{"compound": "Ta2Sr4O9", "space_group": "P-3c1", "system": "calculated at 300 K", "method": "DFT-r2SCAN", "median free path (heat carriers) [nm]": 10, "median speed (heat carriers) [km/s]": 2.3, "median lifetime (heat carriers) [ps]": 5.5}
{"compound": "BaIn2As2", "space_group": "P2/m", "system": "at 300 K", "method": "r2SCAN+rVV10", "lattice thermal conductivity within one 100 nm grain (a) [W/(m K)]": 1.6, "lattice thermal conductivity within one 100 nm grain (b) [W/(m K)]": 2.4, "lattice thermal conductivity within one 100 nm grain (c) [W/(m K)]": 1.4}
{"compound": "CrMg3N4", "space_group": "Pmn21", "system": "calculated at 300 K", "method": "DFT-r2SCAN", "frequency below which heat is carried in 100 nm grains (50%) [cm-1]": 139, "frequency below which heat is carried in 100 nm grains (90%) [cm-1]": 271}
{"compound": "Sc2CaS4", "space_group": "Pnma", "system": "calculated at 600 K", "method": "DFT-r2SCAN", "frequency below which heat is carried (50%) [cm-1]": 72, "frequency below which heat is carried (90%) [cm-1]": 223}